{"compound": "MgSc3Ru2", "space_group": "P4/mmm", "system": "Ag substituting for Mg, 11.1% Ag", "method": "PBEsol", "density of states within about 0.4 eV of the Fermi level [states/eV per atom]": 0.589}
{"compound": "HfZr6In", "space_group": "P-6m2, #187", "system": "neutral V_{Zr} center (site 2 of 2), 24-atom cell", "method": "HSE06", "density of states within about 0.4 eV of the Fermi level [states/eV per atom]": 0.708}
{"compound": "TiRhP", "space_group": "P31m", "system": "neutral Ti vacancy, 27-atom cell", "method": "SCAN+rVV10", "density of states within about 0.4 eV of the Fermi level [states/eV per atom]": 0.689}
{"compound": "Sr4Ag", "space_group": "R-3m, #166", "method": "HSE06", "density of states within about 0.4 eV of the Fermi level [states/eV per atom]": 0.898}
{"compound": "Zr5Zn2Sn", "space_group": "Fmmm, #69", "method": "HSE06", "density of states within about 0.4 eV of the Fermi level [states/eV per atom]": 1.069}
{"compound": "TiTaNbCo9", "space_group": "P4mm, #99", "system": "neutral V_{Co} center (next to 8 Co and 4 Nb), 48-atom cell", "method": "PBEsol", "density of states within about 0.4 eV of the Fermi level [states/eV per atom]": 1.232}
{"compound": "Au4AlP10", "space_group": "R3m, #160", "system": "neutral V_{P} center (site 3 of 4), 30-atom cell", "method": "PBEsol", "density of states within about 0.4 eV of the Fermi level [states/eV per atom]": 0.220}
{"compound": "Ru3Ir2", "space_group": "P-6m2, #187", "method": "r2SCAN", "density of states within about 0.4 eV of the Fermi level [states/eV per atom]": 0.864}
{"compound": "TiTaAlC", "space_group": "P-6m2", "system": "S substituting for C, 1 in 8", "method": "PBEsol", "density of states within about 0.4 eV of the Fermi level [states/eV per atom]": 0.390}
{"compound": "Au5InGe", "space_group": "P4/mmm, #123", "system": "Zn_{In} center, 1 in 4", "method": "r2SCAN+SOC", "density of states within about 0.4 eV of the Fermi level [states/eV per atom]": 0.309}
{"compound": "2H-niobium(IV) selenide", "space_group": "P6_3/mmc, #194", "system": "Cu_{Nb} center, 1 in 8", "method": "GFN1-xTB (tight binding)", "remark": "doubtful: it relaxed to a cell whose proportions differ from the given one's by over 8%", "density of states within about 0.4 eV of the Fermi level [states/eV per atom]": 0.908}
{"compound": "Fe5Sn7", "space_group": "I4mm", "system": "Al substituting for Sn (site 1 of 3), 1 in 21", "method": "r2SCAN+rVV10", "density of states within about 0.4 eV of the Fermi level [states/eV per atom]": 0.515, "spin polarisation near the Fermi level [%]": -16.71, "net spin moment of the cell [μB]": 34.2, "largest spin moment on one atom [μB]": 2.595}
{"compound": "LaY4Ag", "space_group": "P4/mmm, #123", "method": "HSE12s", "density of states within about 0.4 eV of the Fermi level [states/eV per atom]": 1.258}
{"compound": "PtNb2Se6", "space_group": "C2/m, #12", "system": "neutral V_{Se} center (site 3 of 3), 27-atom cell", "method": "PBEsol", "density of states within about 0.4 eV of the Fermi level [states/eV per atom]": 0.320}
{"compound": "Mg3Y3RhCuZn", "space_group": "P3", "method": "BEEF-vdW", "density of states within about 0.4 eV of the Fermi level [states/eV per atom]": 0.786}
{"compound": "NiAuAgIn2", "space_group": "P3m1, #156", "system": "neutral Ag_{In} center (next to 3 Ag, 3 Au, 3 In and 2 Ni), 30-atom cell", "method": "N12", "density of states within about 0.4 eV of the Fermi level [states/eV per atom]": 0.479}
{"compound": "Ta4W3Ir", "space_group": "Pmmm, #47", "system": "Zr_{Ta} center (next to 2 Ir and 6 W), 1 in 16", "method": "PBEsol", "density of states within about 0.4 eV of the Fermi level [states/eV per atom]": 0.535}
{"compound": "WFe4Zn", "space_group": "F-43m, #216", "system": "neutral V_{Fe} center, 24-atom cell", "method": "HSE06", "density of states within about 0.4 eV of the Fermi level [states/eV per atom]": 0.414, "spin polarisation near the Fermi level [%]": -4.86, "net spin moment of the cell [μB]": 35.28, "largest spin moment on one atom [μB]": 3.025}
{"compound": "C54 titanium disilicide", "system": "vanadium on the Ti site, 1 in 12", "method": "PBEsol", "density of states within about 0.4 eV of the Fermi level [states/eV per atom]": 0.352}
{"compound": "NiAu7", "space_group": "Fm-3m", "system": "neutral Au vacancy (next to 12 Au), 32-atom cell", "method": "rMS-RPBEl", "remark": "doubtful: the average over energy may be far from the value at the Fermi level itself, and can even change the other way", "density of states within about 0.4 eV of the Fermi level [states/eV per atom]": 0.582}
{"compound": "IrGe4", "space_group": "P3_121, #152", "system": "Bi_{Ge} center (site 2 of 3), 1 in 24", "method": "LDA", "density of states within about 0.4 eV of the Fermi level [states/eV per atom]": 0.225}
{"compound": "Rh4Sn3Sb", "space_group": "Pm, #6", "system": "neutral B_{i} center, 32-atom cell", "method": "r2SCAN", "density of states within about 0.4 eV of the Fermi level [states/eV per atom]": 0.318}
{"compound": "orthorhombic CaVO3", "method": "HSE06", "density of states within about 0.4 eV of the Fermi level [states/eV per atom]": 0.269}
{"compound": "ordered Ba0.5Ca0.5N2", "space_group": "C2, #5", "system": "O_{N} center (site 2 of 2), 1 in 16", "method": "r2SCAN", "density of states within about 0.4 eV of the Fermi level [states/eV per atom]": 0.478}
{"compound": "Ti2GaN", "space_group": "P6_3/mmc, #194", "system": "Sn_{Ti} center, 1 in 16", "method": "HSE06", "density of states within about 0.4 eV of the Fermi level [states/eV per atom]": 0.318}
{"compound": "CoGaGe", "space_group": "P4/nmm", "method": "BEEF-vdW", "density of states within about 0.4 eV of the Fermi level [states/eV per atom]": 0.439, "spin polarisation near the Fermi level [%]": 12.21, "largest spin moment on one atom [μB]": 0.537}
{"compound": "CaScNi2Al4", "space_group": "Amm2", "system": "Y substituting for Ca, 1 in 4", "method": "PBEsol", "density of states within about 0.4 eV of the Fermi level [states/eV per atom]": 0.494}
{"compound": "D019 WIr3", "system": "Y_{W} center, 25% Y", "method": "LAK", "density of states within about 0.4 eV of the Fermi level [states/eV per atom]": 0.412}
{"compound": "BaMgZn2Ga2", "space_group": "P-3m1", "method": "PBEsol", "density of states within about 0.4 eV of the Fermi level [states/eV per atom]": 0.435}
{"compound": "Ti7VC4", "space_group": "R3m, #160", "system": "neutral Va_{C} center (next to 6 Ti), 24-atom cell", "method": "HSE06", "density of states within about 0.4 eV of the Fermi level [states/eV per atom]": 0.515}
{"compound": "L12 FePd3", "system": "Rh_{Pd} center, 1 in 24", "method": "HSE03", "density of states within about 0.4 eV of the Fermi level [states/eV per atom]": 0.444, "spin polarisation near the Fermi level [%]": -34.12, "largest spin moment on one atom [μB]": 3.827}
{"compound": "Mg7CuSi4", "space_group": "Pm, #6", "system": "far pair", "method": "LDA", "density of states within about 0.4 eV of the Fermi level [states/eV per atom]": 0.280}